DFT results

Al(N(CH3)2)(CH3) adsorbed on Al-terminated γ-TiAl(110) by rev-vdW-DF2 -> shortest Al–Ti bond length between adsorbate and surface 2.71 Å, minimum Al(ads)-Al(surf) bond distance 2.79 Å, shortest N–Al bond length between adsorbate and surface 1.99 Å, r(Al–C) within the adsorbate 1.99 Å, r(Al–N) within the adsorbate 2.01 Å, r(C–N) within the adsorbate 1.48 Å